## bilayer of BiTeBr (Br-Bi-Te from the bottom) on BiTeBr (Te-Bi-Br from the bottom) with its upper layer shifted 5/12 of the cell's long diagonal from AbC CbA stacking, sites lettered from the bottom, anions in capitals, AbC AcB is at 1/3
r2SCAN+rVV10 results
remark: not checked against measurements
energy relative to AbC AcB stacking: 11.10 meV per unit cell
interlayer spacing between the facing atomic planes: 3.072 Å
electrostatic potential step (vacuum above minus below): -10.8 mV

## bilayer of SnSSe (S-Sn-Se from the bottom) midway between AbC AcB and AbC BaC stacking, bottom-up stacking notation, uppercase anions
rev-vdW-DF2 results
remark: not checked against measurements; sensitive to the choice of valence shells
energy relative to AbC AcB stacking: 16.56 meV per unit cell
interlayer spacing between the facing atomic planes: 3.083 Å

## bilayer of HfSSe (Se-Hf-S from the bottom) on HfSSe (S-Hf-Se from the bottom) with its upper layer shifted 1/6 of the cell's long diagonal from AbC CbA stacking, sites lettered from the bottom, anions in capitals, AbC AcB is at 1/3
r2SCAN+rVV10 results
remark: not checked against measurements
energy relative to AbC AcB stacking: 40.90 meV per unit cell
interlayer spacing between the facing atomic planes: 3.504 Å
electrostatic potential step (vacuum above minus below): 13.6 mV

## PtSe$_2$-supported SnSSe layer (Se-Sn-S upward) in AbC BaC registry, bottom-up stacking notation, uppercase anions, strained into a commensurate 1×1 cell
rev-vdW-DF2 results
remark: not checked against measurements; sensitive to the choice of valence shells
energy relative to AbC AcB stacking: -2.81 meV per unit cell
interlayer spacing between the facing atomic planes: 3.006 Å